Calculated properties

Within HLE17, a nanosheet of SiP (R3m) (2L) is found to have an ionization energy of 6.94 eV.

A (11-20) slab of mercury zinc telluride (Hg2Zn3Te5) (R3m) (slab thickness = 4.4 Å) was studied in HSE06, where its ionization energy equals 5.74 eV.

The (10-11) surface of geikielite (MgTiO3) (R-3) (4.2 Å film) was studied in r²SCAN+D3(BJ), where its ionization energy equals 5.59 eV.

A sheet of InGaSeTe was studied in r2SCAN (remark: doubtful), where its ionization energy equals 5.55 eV.

the (100) Sr2TiO3F2 surface (P4/nmm) (slab thickness = 5.6 Å) was studied in PBEsol, where its ionization energy equals 5.55 eV.

Within r2SCAN, the (010) MgCd3S2Te2 surface (Cm) (slab thickness = 4.3 Å) is found to have an ionization energy of 6.05 eV.

The (11-20) surface of RbScTe2 (R-3m) (10.6 Å film) was studied in HISS, where its ionization energy equals 4.72 eV.

A (11-20) thin film of In4P3As (~10 Å slab cut parallel to the {110} planes of the cubic parent structure) was studied in r²SCAN+D4, where its ionization energy equals 5.30 eV.

A nanosheet of hafnium titanium sulfide (Hf2TiS6) was studied in HISS, where its ionization energy equals 7.27 eV.

A (010) slab of magnesium cadmium mercury selenide (Mg2CdHgSe4) (Cm) (slab thickness = 8.6 Å) was studied in PBEsol, where its ionization energy equals 5.94 eV.

Within rev-vdW-DF2, the (010) AgH3NBr surface (P2_1/m) (slab thickness = 5.9 Å) is found to have an ionization energy of 5.32 eV.

A nanosheet of As2Te3 was studied in r²SCAN+D3(BJ), where its ionization energy equals 4.96 eV.

A nanosheet of Hf5S8Se2 (C2/m) (2L) was studied in mTASK, where its ionization energy equals 6.52 eV.

the (100) Bi2O2S surface (Pnnm) (slab thickness = 3.8 Å) was studied in LDA, where its ionization energy equals 5.25 eV.

Within optB88-vdW, the (100) LiZnPO4 surface (I-4) (slab thickness = 7.1 Å) is found to have an ionization energy of 7.60 eV.

Within HISS, a (11-20) slab of yttrium palladium arsenide (Y2PdAs2) (P6_3mc) (slab thickness = 8.5 Å) (remark: doubtful: this k-mesh is coarse for a metal) is found to have an ionization energy of 4.07 eV.

Within rVV10, a sheet of InS (R-3m) (1 layer) is found to have an ionization energy of 6.48 eV.

A nanosheet of hafnium sulfide (HfS2) (R-3m) (3L) was studied in LDA, where its ionization energy equals 6.34 eV.

A nanosheet of Lu2CCl2 (R-3m) (2L) was studied in rev-vdW-DF2, where its ionization energy equals 5.85 eV.

Within TASK, the (110) surface of CsPdCl3 (Ibam) (8.3 Å film) is found to have an ionization energy of 5.70 eV.

Within MS1, the (001) orthorhombic CaZrO3 surface (slab thickness = 5.6 Å) is found to have an ionization energy of 5.63 eV.

A nanosheet of AsSe2 (C2/m) (1L) was studied in HSE06+D3, where its ionization energy equals 5.35 eV.

Within TASK, a (010) slab of silver indium telluride (AgInTe2) (Pna2_1) (slab thickness = 13.6 Å) is found to have an ionization energy of 5.29 eV.

Within r²SCAN+D3(BJ)-ATM, a sheet of InGa5Se5S (Cm) (2 layers) (remark: doubtful) is found to have an ionization energy of 5.64 eV.

Within PBEsol+D3(BJ), the (010) TeSe surface (P2_12_12_1) (slab thickness = 6.6 Å) is found to have an ionization energy of 4.56 eV.

Within HSE06, the (010) surface of FeTa2O6 (C2/m) (5.6 Å film) is found to have an ionization energy of 4.89 eV.

Within LDA, the (11-20) CdHgSeTe surface (R3m) (slab thickness = 8.9 Å) is found to have an ionization energy of 5.49 eV.

A sheet of LaOAt was studied in HSE06, where its ionization energy equals 6.61 eV.

A nanosheet of ScSiSe3 (R-3) (2L) was studied in rVV10, where its ionization energy equals 6.24 eV.

Within HSE06, a (11-20) slab of sodium silver chloride (Na4AgCl5) (R-3m) (slab thickness = 5.9 Å) is found to have an ionization energy of 5.99 eV.

A (100) slab of calcium copper fluoride (Ca2CuF8) (C2/m) (slab thickness = 8.9 Å) was studied in PBEsol, where its ionization energy equals 7.39 eV.

A (11-20) slab of magnesium cadmium mercury telluride (MgCd2HgTe4) (P3m1) (slab thickness = 4.6 Å) was studied in HSE06, where its ionization energy equals 6.05 eV.